{"formula": "orthorhombic CrIr₅ intermetallic", "sg": "Cmmm", "xc": "hybrid DFT (HSE06)", "remark": "doubtful: it includes the strain energy of another functional's geometry", "formation energy [eV per atom]": -0.1}
{"formula": "orthorhombic NbMoPt₄ intermetallic", "sg": "Pmmm", "xc": "DFT (r2SCAN)", "formation energy [eV per atom]": -0.6}
{"formula": "rhombohedral InCdSbS", "sg": "R3m", "xc": "hybrid DFT (HSE06)", "remark": "doubtful: it includes the strain energy of another functional's geometry", "formation energy [eV per atom]": -0.4}
{"formula": "monoclinic ordered InSe₀.₆₂₅S₀.₃₇₅", "sg": "Cm", "xc": "r2SCAN+D3(BJ)", "formation energy [eV per atom]": -0.7}
{"formula": "orthorhombic GaAlNi₄TiSc", "sg": "Imm2", "xc": "DFT-PBEsol", "formation energy [eV per atom]": -0.6}
{"formula": "orthorhombic Nb₂CN", "sg": "Imm2", "xc": "DFT-PBEsol", "formation energy [eV per atom]": -0.8}
{"formula": "Ta3W3Mo", "sg": "R3m", "xc": "hybrid DFT (HSE06)", "remark": "doubtful: it includes the strain energy of another functional's geometry", "formation energy [eV per atom]": -0.1}
{"formula": "hexagonal Y₆GaSn₂ intermetallic", "sg": "P-62m", "xc": "DFT-PBEsol", "formation energy [eV per atom]": -0.6}
{"formula": "FeRh4ZnIn2", "sg": "P4/mmm", "xc": "hybrid DFT (HSE06)", "formation energy [eV per atom]": -0.6}
{"formula": "monoclinic CrMnSe₄ (chromium manganese selenide)", "sg": "P2/m", "case": "nanosheet, 1L", "xc": "r2SCAN+rVV10", "formation energy [eV per atom]": -0.6}
{"formula": "TaNb10", "sg": "C2/m", "xc": "PET-MAD-S 1.6 (machine-learned potential)", "formation energy [eV per atom]": 0.0}
{"formula": "LaAlO3", "sg": "Imma", "xc": "vdW-DF-cx", "remark": "doubtful: it includes the strain energy of another functional's geometry", "formation energy [eV per atom]": -3.7, "measured": "La2Al2O6 (R-3c): formation enthalpy = -3588 kJ/mol (298 K)"}
{"formula": "tetragonal Nb₂MoSi (niobium molybdenum silicide)", "sg": "P4₂/mmc", "xc": "optB88-vdW", "remark": "doubtful: it includes the strain energy of another functional's geometry", "formation energy [eV per atom]": -0.3}
{"formula": "tetragonal LaCuIn₃ intermetallic", "sg": "I4mm", "xc": "DFT-PBEsol", "formation energy [eV per atom]": -0.4}
{"formula": "Pd2Si", "sg": "P4/nmm", "xc": "r2SCAN+rVV10", "remark": "doubtful: it includes the strain energy of another functional's geometry", "formation energy [eV per atom]": -0.6, "measured": "Pd2Si (P-62m): formation enthalpy = -240 kJ/mol (298 K)"}
{"formula": "monoclinic ordered SnS₁.₆Se₀.₄", "sg": "C2/m", "xc": "rVV10", "formation energy [eV per atom]": -0.5}
{"formula": "monoclinic Mn₄Sc₄SiGe₃", "sg": "Pm", "xc": "hybrid DFT (HSE06)", "remark": "not the ground state", "formation energy [eV per atom]": -0.6}
{"formula": "monoclinic V₅Ru₂ intermetallic", "sg": "C2/m", "xc": "DFT (r2SCAN)", "formation energy [eV per atom]": -0.4}
{"formula": "TlHCl2", "sg": "P21/m", "xc": "DFT-PBEsol", "remark": "doubtful: it includes the strain energy of another functional's geometry", "formation energy [eV per atom]": -0.8}
{"formula": "tetragonal Sr₄BiP₂ (strontium bismuth phosphide)", "sg": "I-42d", "xc": "DFT-PBEsol", "formation energy [eV per atom]": -1.0}
{"formula": "monoclinic ordered GaP₀.₈Sb₀.₂", "sg": "Cm", "xc": "DFT (r2SCAN)", "formation energy [eV per atom]": -0.4}
{"formula": "orthorhombic NiCoRuSi₂ (nickel cobalt ruthenium silicide)", "sg": "Pmma", "xc": "mBEEF", "remark": "doubtful: it includes the strain energy of another functional's geometry", "formation energy [eV per atom]": -0.4}
{"formula": "tetragonal ordered Hf₀.₈Zr₀.₂Co", "sg": "P4/mmm", "xc": "MACE-MPA-0 (machine-learned potential)", "formation energy [eV per atom]": -0.4}
{"formula": "monoclinic Cr₃Rh₄ intermetallic", "sg": "C2/m", "xc": "MS-PBEl", "remark": "doubtful: it includes the strain energy of another functional's geometry", "formation energy [eV per atom]": 0.1}
{"formula": "K2SrZn2Se4", "sg": "C2/m", "xc": "hybrid DFT (HSE06)", "formation energy [eV per atom]": -1.3}
{"formula": "Magnéli phase Ti₅O₉", "xc": "r2SCAN+rVV10", "remark": "doubtful: it includes the strain energy of another functional's geometry", "formation energy [eV per atom]": -3.3, "measured": "formation enthalpy = -4319.5 kJ/mol (298 K)"}
{"formula": "tetragonal TaAuAg intermetallic", "sg": "P4/nmm", "xc": "r2SCAN+SOC", "remark": "doubtful: it includes the strain energy of another functional's geometry", "formation energy [eV per atom]": -0.1}
{"formula": "hexagonal Mn₅Fe intermetallic", "sg": "P-6m2", "xc": "RPA@PBEsol", "remark": "doubtful: it includes the strain energy of another functional's geometry", "formation energy [eV per atom]": 0.1}
{"formula": "MgBeZn2Te4", "sg": "Pm", "xc": "vdW-DF3-opt1", "remark": "doubtful: it includes the strain energy of another functional's geometry", "formation energy [eV per atom]": -0.5}
{"formula": "tetragonal Tl₂SeI₄", "sg": "I4/mmm", "xc": "DFT-PBEsol", "formation energy [eV per atom]": -0.5}
{"formula": "tetragonal Zr₂MoGe₂ (zirconium molybdenum germanide)", "sg": "P4/mbm", "xc": "optPBE-vdW", "remark": "doubtful: it includes the strain energy of another functional's geometry", "formation energy [eV per atom]": -0.6}
{"formula": "orthorhombic Cu₂Pd₃O₈ (copper palladium oxide)", "sg": "Imm2", "xc": "hybrid DFT (HSE06)", "formation energy [eV per atom]": -0.1}